r2SCAN+rVV10 + harmonic transition-state theory on rescaled r2SCAN geometries and vibrations run on RhSi (rhodium silicide) [Pnma], migration of the carbon interstitial, in the slowest direction, along [010] (remark: not checked against measurements) finished: log₁₀ D (D in m²/s) at 100 °C = -23.7, log₁₀ D (D in m²/s) at 400 °C = -16.0, log₁₀ D (D in m²/s) at 800 °C = -12.4, diffusion activation energy Q (from the slope of the Arrhenius plot at 400 °C) = 1.28 eV, log₁₀[D₀/(m² s⁻¹)] at 400 °C = -6.4